Q: What does DFT (PBEsol) give for ZrSiSe (zirconium silicon selenide) (space group P4/nmm, tetragonal)?
A: The computed band gap is 0.00 eV.

Q: What does r2SCAN meta-GGA give for La3LuSc2O9 (space group P3m1) (-2% biaxial strain in the (0001) plane)?
A: The computed band gap is 3.29 eV.

Task: estimate the LAK result for AgAl5Co4 (space group P4/mmm, tetragonal).
Answer: computed band gap 0.00 eV

Q: What does HSE06 hybrid DFT give for PbSnTe2 (space group Pmm2, orthorhombic) (remark: doubtful: the cells may differ in a second way, such as a distortion that only some of them made, so their differences needn't come from the stated change)?
A: The computed band gap is 0.54 eV.

Task: estimate the r2SCAN+D3(BJ) result for Pt2S2Se4Zr (space group P-3m1, trigonal) (remark: doubtful: the gap is so narrow that the bands may be crossed or inverted).
Answer: computed band gap 0.06 eV

Task: estimate the DFT-LDA result for HfScSn (space group P4/nmm, tetragonal).
Answer: computed band gap 0.00 eV

Q: What does TASK give for Ag2Al2S2SeTe (space group P1, triclinic) (P1 configuration, 58% heteroatomic pairs)?
A: The computed band gap is 1.64 eV.

Task: estimate the r2SCAN meta-GGA result for Al3Cu2Zn (space group P4/mmm, tetragonal).
Answer: computed band gap 0.00 eV

Q: What does SCAN+rVV10 give for AsBOTa (space group P4/nmm, tetragonal)?
A: The computed band gap is 0.00 eV.

Task: estimate the GFN1-xTB (tight binding) result for O8SnTi3 (space group P2, monoclinic) (-0.75% axial strain in the [100] direction).
Answer: computed band gap 1.85 eV

Q: What does r2SCAN meta-GGA give for CdO6Zn5 (space group P3m1, trigonal) (fixed CuZn5O6 cell)?
A: The computed band gap is 0.54 eV.

Q: What does r2SCAN+rVV10 give for Mo4Se10Zr (space group P-3m1, trigonal)?
A: The computed band gap is 0.00 eV.

Task: estimate the HSE06 hybrid DFT result for Zn3Sb2 (trizinc diantimonide) (space group P-3m1, trigonal).
Answer: computed band gap 0.00 eV

Task: estimate the rVV10 result for BiNi3 (space group I4/mmm, tetragonal).
Answer: computed band gap 0.00 eV

Q: What does HSE06 hybrid DFT give for BaMgAg2Nb2O8 (space group P-3) (on the lattice of BaMgAg2As2O8)?
A: The computed band gap is 4.10 eV.

Task: estimate the rev-vdW-DF2 result for Ti4ZrSe10 (space group P-3m1) (+0.75% shear strain between [1-100] and [11-20]).
Answer: computed band gap 0.00 eV

Q: What does HSE06 hybrid DFT give for In2Al3N3P2 (space group R3m)?
A: The computed band gap is 0.00 eV.

Q: What does optPBE-vdW give for Ga4Al2As3Bi3 (space group P3m1) (+1.8% shear strain between [11-20] and [0001])?
A: The computed band gap is 0.00 eV.

Task: estimate the DFT (PBEsol) result for Pt7V (space group Fm-3m, cubic).
Answer: computed band gap 0.00 eV

Q: What does HSE06 hybrid DFT give for Ge3Ru8SnZr4 (space group Pm-3m, cubic)?
A: The computed band gap is 0.62 eV.

Task: estimate the HSE06 hybrid DFT result for B2CoGaO6 (space group R-3, rhombohedral) (↑↓↑↓ spin stacking of (0001) planes).
Answer: computed band gap 4.27 eV

Q: What does r2SCAN+D3(BJ) give for In7GaSe4S4 (space group P3m1) (-1.5% uniaxial strain along [0001])?
A: The computed band gap is 0.88 eV.

Task: estimate the r2SCAN+D3(BJ)-ATM result for C6MoSi2Ta2W (space group Cm, monoclinic) ((001) in-plane biaxial strain of +1.2%).
Answer: computed band gap 0.00 eV

Task: estimate the DFT (PBEsol) result for PbMoF6 (space group I4/m).
Answer: computed band gap 0.00 eV